Calculated properties

SCAN+rVV10 predicts that monoclinic SrGeN₂ (P2₁/c) (remark: doubtful) has a hole effective mass (harmonic mean over directions) of 1.919 mₑ.